First-principles data

According to r2SCAN+rVV10, a gain peak (mostly the Si-O stretch of OH bonded to Si; the higher in wavenumber of 2 such) in the infrared difference spectrum (after less before, reacting groups only, field normal to the surface, 20 cm-1 line width) of the step O-SiHCl2* + H2O → O-SiHCl(OH)* + HCl (earlier: SiHCl3 binds at O-H and loses Cl as HCl) on a-SiO2 (4.1 OH/nm²) (lateral cell size 1.5 nm²) (remark: not checked against measurements; one small patch, and a learned potential made the glass; the product may have lower forms) has an infrared intensity gained (per cell, as that of one line of the same height) of 22 km/mol.